DFT results

ordered Ge₀.₅Si₀.₅O₂(010) slab (No. 14), thickness t = 4.4 Å / MACE-MPA-0 (machine-learned potential) / surface energy σ: 0.88 J m⁻²
CsBrF₆(11-20) slab (No. 148), thickness t = 8.0 Å / PBE (remark: doubtful: it includes the strain energy of another functional's geometry) / surface energy σ: 0.05 J m⁻²
HfZr2N3 (I4/mmm), (001) surface, 6.9 Å film / WC (remark: doubtful: it includes the strain energy of another functional's geometry) / surface energy σ: 1.69 J m⁻²
niobium arsenide NbAs (No. 109), (110) slab, thickness t = 8.5 Å / SCAN (remark: doubtful: it includes the strain energy of another functional's geometry) / surface energy σ: 1.97 J m⁻²
GaSe (P63/mmc), (10-10) surface, 16.3 Å film / PET-MAD-S 1.6 (machine-learned potential) / surface energy σ: 0.27 J m⁻²
ordered W₀.₅Mo₀.₅(010) slab (No. 65), thickness t = 4.5 Å / EAM (force field) / surface energy σ: 2.37 J m⁻²
beta-Si3N4 (P63/m), (0001) surface, 4.4 Å film / vdW-DF-C09 (remark: doubtful: it includes the strain energy of another functional's geometry) / surface energy σ: 3.32 J m⁻² [measured: Si3N4 (phase not stated): mean surface energy = 1.8 J/m² (clean powder surface)]
intermetallic Ni₃Sn₂(001) slab (No. 62), thickness t = 12.3 Å / r2SCAN / surface energy σ: 1.28 J m⁻²